the reaction Ru(acac)2(CO)2(g) + SiCl4(g) + 9 H2(g) → RuSi(s) + 5 C2H4(g) + 2 CO(g) + 4 HCl(g) + 4 H2O(g) (acac: acetylacetonate) was studied in r2SCAN+rVV10//rev-vdW-DF2 (remark: this method missed its lab check, putting depositions too far uphill), where its electronic energy of reaction equals 4.84 eV, its Gibbs free energy of reaction at 200 °C and 1 bar partial pressure of each gas equals 1.59 eV, its Gibbs free energy of reaction at 300 °C and 1 bar partial pressure of each gas equals 0.77 eV and its Gibbs free energy of reaction at 400 °C and 1 bar partial pressure of each gas equals -0.02 eV. Within LDA on r2SCAN+rVV10 geometries, a free-standing (001) slab of polar orthorhombic (Pca21) ZrO$_2$ with 6 cation layers (polar axis c, 1×2 cell, with 2 × (OH⁻ added on the positive face and H⁺ added on the negative face), doped with 2 N for O and 1 O vacancy per 53 Å² cell, dopants in the outermost cation layer at the polarization's negative face) (remark: not checked against measurements; sensitive to the arrangement of H) is found to have a change in vacuum-level offset upon doping (positive-polarization face minus negative-polarization face) of -1.06 eV.